Task: estimate the LAK on r2SCAN geometries result for an O atom (bonded to 1 In, 1 Ga and 1 Zn; to 1 In, 2 Ga and 1 Zn without the defect; 3.01 Å from the defect) at interstitial H (charge +1; as a hydroxyl; nearest metals Zn at 2.2 Å, Ga at 2.4 Å, Zn at 2.6 Å, Zn at 2.7 Å and In at 2.7 Å) in amorphous InGaZnO4 (cooled at 270 K/ps) (remark: such values missed their lab check; a learned potential made the glass).
Answer: quadrupole coupling C_Q of ¹⁷O 3.25 MHz

Task: estimate the LAK on r2SCAN geometries result for an O atom (bonded to 1 In, 1 Ga and 1 Zn; 2.91 Å from the defect) at an O vacancy holding one H (charge -1; as H on metal; the missing O was bonded to 1 In and 2 Ga; nearest metals Ga at 1.9 Å, In at 2.0 Å, Ga at 2.7 Å, Zn at 3.1 Å and Zn at 3.3 Å) in amorphous In-Ga-Zn oxide (In:Ga:Zn = 2:1:1) (remark: such values missed their lab check; a learned potential made the glass; it may ionize in a larger cell; metals trap two of the electrons, and in HSE06 such forms are almost never as stable as charge +1).
Answer: quadrupole coupling C_Q of ¹⁷O 4.94 MHz

Q: What does r²SCAN give for an O atom (bonded to 1 In and 3 Zn; 4.00 Å from the defect) at an O vacancy (charge 0; the missing O was bonded to 1 In and 3 Zn; nearest metals Zn at 1.7 Å, Zn at 1.9 Å, In at 2.2 Å, Zn at 2.4 Å and Zn at 3.1 Å) in amorphous indium zinc oxide with an atomic In:Zn ratio of 1:3 (remark: such values missed their lab check; a learned potential made the glass; it may ionize in a larger cell)?
A: The quadrupole coupling C_Q of ¹⁷O is 3.58 MHz and the field-gradient asymmetry η is 0.28.

Task: estimate the HSE06 on r2SCAN geometries result for an O atom (bonded to 3 In and 1 Zn at 1.93 to 2.30 Å) in amorphous indium zinc oxide with an atomic In:Zn ratio of 1:1 (quenched sample no. 1, free of defects) (remark: such values missed their lab check; a learned potential made the glass).
Answer: quadrupole coupling C_Q of ¹⁷O -2.50 MHz